Ni(111) surface carrying 19.2 adsorbed chlorine atoms per nm², with no termination before adsorption, reaction 1/2 Cl2(g) → Cl(surface), 0.62 nm² cell
functional: r2SCAN+rVV10
remark: this method missed its lab check; a lower structure may exist; a rebuilt layer, which a real surface needn't reach
average reaction energy from zero to this coverage: -1.59 eV
average reaction energy from 14.4 per nm² to this coverage: -1.21 eV

wurtzite zinc oxide (P63mc), substitutional phosphorus on the zinc site, charge +3
functional: DFT (PBEsol)
interatomic separation r(P-O) for the 4 O atoms closest to P: 1.58 Å
P–O bond-stretching force constant (4 nearest O neighbours): 23.3 eV/Å²

MgCl(OH)⁻(g) → MgCl⁻(g) + OH(g)
functional: ωB97M-V//ωB97X-D3(BJ)
remark: not checked against measurements
fragmentation energy at 0 K: 3.60 eV

monoclinic hafnia (P21/c), substitutional lanthanum on the hafnium site next to the hydrogen interstitial, net spin 2 μB at charge +2 and 1 μB at charge +1
functional: HISS
remark: the same atoms are lower as another defect; such values missed their lab check
effective phonon energy at charge +2, +2/+1 configuration coordinate: 26 meV
Franck–Condon shift dFC in charge state +1, from the geometry of charge state +2: 1.48 eV
Huang–Rhys S of the final charge state +1 after a vertical transition at the geometry of charge state +2: 46
effective phonon energy at charge +1, +2/+1 configuration coordinate: 28 meV
0 K emission peak width (FWHM) for capture of a CBM electron by the +2 charge state: 0.55 eV

MoOCl(ads) → MoCl(ads) + O(ads) on the Mo(110) surface
functional: rev-vdW-DF2
remark: this method puts whole depositions too far uphill
reaction energy E_rxn, non-interacting separate adsorbates: -0.01 eV

amorphous InGaZnO4 generated with a cooling rate of 270 K/ps, Ga atom (bonded to 4 O; 2.51 Å from the defect) at an O vacancy (charge +2; the missing O was bonded to 1 In, 1 Ga and 1 Zn; nearest metals In at 1.9 Å, Zn at 2.0 Å, Ga at 2.5 Å, Ga at 3.1 Å and Ga at 3.3 Å)
functional: r2SCAN meta-GGA
remark: not checked against measurements; a learned potential made the glass; without the cell's charged background, about 0.2 eV higher per unit of positive charge; with the core hole its sign may differ
initial-state ΔBE(Ga 1s) vs. the Ga mean in the defect-free film: 0.00 eV
Ga 1s BE shift (initial state only, same atom, defective minus pristine): 0.13 eV

vacancy-compensated Gd-doped Pca2₁ Hf0.5Zr0.5O2, Gd on 6.25% of cation sites and vacancies on 1.56% of O sites, clamped to the polar phase's (111) plane at -2% biaxial strain, in its own lowest orientation, one quasi-random Hf15Zr15Gd2O63 cell
functional: HSE06 on r2SCAN+rVV10 geometries
remark: not checked against measurements; 4f levels left out
highest occupied state relative to that of the polar Pca2_1 film (anion alignment): 0.00 eV
ΔE_CBM vs polar Pca21 film (anion alignment): 0.00 eV

2-atom copper nucleus on clean WC(0001) (W-terminated), lowest flat-lying form
functional: r2SCAN+rVV10
minimum Cu-Cu interatomic distance in the cluster: 2.62 Å
shortest interatomic distance to W in the surface: 2.47 Å
net Bader charge of the cluster: -0.52 e
net Hirshfeld spin moment of the cluster: 0.0 μB
metal–support adhesion energy of the whole cluster, with the free cluster held in its adsorbed shape (positive if bound): 5.91 eV

the reaction cyclo[C(CHCH2)CCHCHCH]* → cyclo[C(CH)CCHCHCH]* + CH2* on Si-terminated IrSi(011) (axes b < a < c)
functional: harmonic transition-state theory on r2SCAN+rVV10//rev-vdW-DF2
remark: the same calculation in rev-vdW-DF2 missed its lab check on barriers
log10 of the forward rate constant in s⁻¹ at 200 °C: -1.7
log10 of the forward rate constant in s⁻¹ at 300 °C: 1.0
log10 of the forward rate constant in s⁻¹ at 400 °C: 2.9
log10 of the reverse rate constant in s⁻¹ at 300 °C, per site at unit coverages: 2.6

gas-phase reaction SiI3OH → SiI2O + HI
functional: rev-vdW-DF2//PBE0-D3(BJ)
remark: not checked against measurements
reaction enthalpy ΔrH at T = 298 K: 212.5 kJ/mol

Cu(110) surface carrying 8.4 adsorbed sulfur atoms per nm², with no termination before adsorption, 0.72 nm² cell
functional: r2SCAN+rVV10
remark: a rebuilt layer, which a real surface needn't reach
initial mean Bader charge on lifted surface Cu with 3 bonds to added S: 0.00 e
final mean Bader charge on lifted surface Cu with 3 bonds to added S: 0.51 e

the L12 Al3Sc(111) / 11.5 Cl atoms per nm² / L12 Al3Sc(111) junction, listed from the bottom up, close-packed rows parallel, the two leads aligned
functional: r2SCAN meta-GGA
remark: this method missed its lab check; an idealized interface; the parted faces rebuild; a small or negative work is unsure; a lower structure may exist
work of separation along the weakest cleavage plane: 0.13 J/m²

substitutional O on one Se site with an adjacent Se vacancy on the opposite side of free-standing monolayer 2H-MoSe2
functional: r2SCAN+rVV10
remark: not checked against measurements
ΔHf(q = 0) vs O2 gas and solid Se: 1.08 eV

2H-MoS2 (P63/mmc), O on S's site next to interstitial H, 2H polytype, at the measured lattice, charge +1, atom: O with 1 H at 0.98 Å, 3 Mo at 2.17 Å and 1 S at 2.76 Å, part of the defect
functional: r2SCAN ΔSCF
remark: such values missed their lab check
O 1s XPS chemical shift vs. O on the S site (q = 0): 2.87 eV
initial-state term of ΔEB(O 1s) (reference: O on the S site, defect charge 0): 1.91 eV
core-hole screening contribution to the O 1s binding-energy shift with respect to substitutional O_S with charge 0: 0.96 eV

tin-doped 4H-SiC (P6_3mc) containing 1.3×10²¹ cm⁻³ of substitutional Sn_C (2.78% of that sublattice), periodic array of neutral dopants, site beside 4 Si (hexagonal), at the undoped r2SCAN lattice, site symmetry 3m, no spin-orbit coupling
functional: HSE06 on r2SCAN geometries
remark: not checked against measurements
calculated band gap of the pristine host: 3.137 eV

amorphous In-Ga oxide (In:Ga = 1:1), Ga atom (bonded to 5 O at 1.86 to 2.00 Å), defect-free, quenched sample 2
functional: r2SCAN with semicore states
remark: such values missed their lab check; a learned potential made the glass
⁷¹Ga quadrupolar coupling constant C_Q: 21.1 MHz